Computed values

r2SCAN+rVV10 gives Ge3SeS2 [Pnma] a heat of formation of -0.3 eV atom⁻¹. hybrid DFT (HSE06) gives KAgZnSiO<sub>4</sub> [Pc, monoclinic] a heat of formation of -1.9 eV atom⁻¹. rev-vdW-DF2 predicts that MgCo2Ga4Ge [P2] has a heat of formation of -0.2 eV atom⁻¹. r2SCAN+rVV10 gives Dy<sub>2</sub>CF<sub>2</sub> [R-3m, rhombohedral] a heat of formation of -2.7 eV atom⁻¹.